Simulation summary

SnGe in Pmma, external pressure of 2 GPa
functional: LAK
electronic density of states near the Fermi level (within about 0.2 eV): 0.035 states/eV per atom